DFT results

Q: What does r2SCAN meta-GGA give for the (01-12) CaAl₂As₂O₇ surface (R32)?
A: The surface energy γ is 0.96 J/m2.

Q: What does r2SCAN meta-GGA give for the (010) Ta₅B₆ surface (Cmmm)?
A: The surface energy γ is 3.94 J/m2.

Task: estimate the r2SCAN+rVV10 result for the (111) Ge₄SiSe₆ surface (Cc).
Answer: surface energy γ 0.31 J/m2

Q: What does r2SCAN meta-GGA give for the (20-1) PbCu₂CdSe₃S surface (Cm)?
A: The surface energy γ is 0.33 J/m2.

Task: estimate the r2SCAN+rVV10 result for the (021) Li₄PdCrO₆ surface (C2) (remark: may be polar).
Answer: surface energy γ 1.26 J/m2

Q: What does r2SCAN meta-GGA give for the (11-20) NiAs-type PtSn surface?
A: The surface energy γ is 1.16 J/m2.

Task: estimate the DFT (PBEsol) result for the (20-21) Sc₂InN surface (P6₃/mmc).
Answer: surface energy γ 1.38 J/m2

Task: estimate the r2SCAN meta-GGA result for the (010) surface of BiInS2 (P21/m).
Answer: surface energy γ 0.16 J/m2

Q: What does r2SCAN meta-GGA give for the (120) surface of Re3Fe13 (Amm2)?
A: The surface energy γ is 2.85 J/m2.

Q: What does r2SCAN meta-GGA give for the (10-12) YMg₂Cu₉ surface (P6₃/mmc)?
A: The surface energy γ is 1.52 J/m2.

Task: estimate the r2SCAN meta-GGA result for the (11-22) Zr₃O surface (P6₃22).
Answer: surface energy γ 1.97 J/m2

Q: What does r2SCAN+rVV10 give for the (110) Ba₂CaMoO₆ surface (Fm-3m)?
A: The surface energy γ is 1.19 J/m2.

Task: estimate the r2SCAN meta-GGA result for the (21-31) Ca₂Zn₆Ge₃ surface (P-62m).
Answer: surface energy γ 0.94 J/m2

Q: What does r2SCAN meta-GGA give for the (10-1) Ca₈Zn₇SnO₁₆ surface (Cm)?
A: The surface energy γ is 0.84 J/m2.

Task: estimate the r2SCAN meta-GGA result for the (010) MgRuO₄ surface (P2/c).
Answer: surface energy γ 0.72 J/m2

Task: estimate the r2SCAN meta-GGA result for the (1-11) LuIn₂₄Al₇N₃₂ surface (P1).
Answer: surface energy γ 1.57 J/m2

Task: estimate the r2SCAN meta-GGA result for the (041) Mn₂Pt₅Ga surface (Pbam).
Answer: surface energy γ 1.64 J/m2

Q: What does r2SCAN meta-GGA give for the (21-30) ThHg₃ surface (P6₃/mmc)?
A: The surface energy γ is 0.80 J/m2.

Q: What does r2SCAN meta-GGA give for the (103) UNi₂Ge₂ surface (I4/mmm)?
A: The surface energy γ is 1.22 J/m2.

Q: What does r2SCAN+rVV10 give for the (100) Gd₃TlO surface (Pm-3m)?
A: The surface energy γ is 1.20 J/m2.

Q: What does r2SCAN meta-GGA give for the (30-31) TaPt₃ surface (P6₃/mmc)?
A: The surface energy γ is 2.20 J/m2.

Q: What does r2SCAN meta-GGA give for the (110) Hf₂Be₂Ga surface (P4/mbm)?
A: The surface energy γ is 2.30 J/m2.

Task: estimate the r2SCAN meta-GGA result for the (221) CsCl-type TiFe surface (no spin).
Answer: surface energy γ 3.25 J/m2

Task: estimate the r2SCAN meta-GGA result for the (101) NdRh₂P₂ surface (P4/nmm).
Answer: surface energy γ 1.24 J/m2

Task: estimate the r2SCAN+rVV10 result for the (013) La₂Ni₂Ir surface (Immm) (no spin).
Answer: surface energy γ 1.36 J/m2

Task: estimate the r2SCAN meta-GGA result for the (131) CoTh₃Te₂ surface (C2/m) (no spin).
Answer: surface energy γ 0.79 J/m2

Q: What does r2SCAN+rVV10 give for the (001) surface of NaSH (P21/m)?
A: The surface energy γ is 0.22 J/m2.

Q: What does r2SCAN meta-GGA give for the (100) ordered W₀.₈Mo₀.₂ surface (I4/m)?
A: The surface energy γ is 3.78 J/m2.

Q: What does r2SCAN meta-GGA give for the (0001) BaAg₂Ga surface (R-3m)?
A: The surface energy γ is 0.69 J/m2.

Task: estimate the r2SCAN meta-GGA result for the (102) MnCo₂Ga₄ surface (P4/mmm).
Answer: surface energy γ 1.64 J/m2

Task: estimate the DFT (PBEsol) result for the (111) Pt₇Ge surface (Fm-3m).
Answer: surface energy γ 1.64 J/m2

Q: What does r2SCAN meta-GGA give for the (110) WCr₂ surface (I4/mmm)?
A: The surface energy γ is 3.07 J/m2.